Bi4 Li1 O14 Ta3 (space group C2/c) / MACE-MPA-0 (machine-learned potential) / minimum optical phonon frequency ω_min at the Γ point (imaginary modes negative): 40.27 cm-1
PdCu5Sn2 (space group Pmm2) / SevenNet-l3i5 (machine-learned potential) / minimum optical phonon frequency ω_min at the Γ point (imaginary modes negative): 71.13 cm-1
Ge1 Si1 (space group P-6m2), under biaxial strain of +0.75% in the (10-10) plane / DFT (PBEsol) / minimum optical phonon frequency ω_min at the Γ point (imaginary modes negative): 60.76 cm-1
CrMo4Ni (space group P3m1) / SevenNet-0 (machine-learned potential) / minimum optical phonon frequency ω_min at the Γ point (imaginary modes negative): 32.68 cm-1